Crystal, System, Functional, Remark, "E_B(O 1s) (adsorbate-free surface E_vac = 0, calibrated to one experimental line) [eV]", O 1s binding energy shift relative to the substrate peak [eV]
amorphous HfO2 surface with OH at an areal density of 6.7 nm⁻², "surface O atom (bonded to H and Hf, and to Al of the adsorbate; donating an H bond to O; 0.2 Å below the adsorbate-free surface's top heavy atom) beside the adsorbed product of the step O-AlMe2* + H2O → O-AlMe(OH)* + CH4 (earlier: AlMe3 monomer binds at O-H and loses Me as CH4), surface coverage 0.84 nm⁻²", HSE06 ΔSCF on r2SCAN+rVV10 geometries, "its lab check passed, but had no case like this; one small patch, and a learned potential made the glass; the product may have lower forms", 536.28, 1.93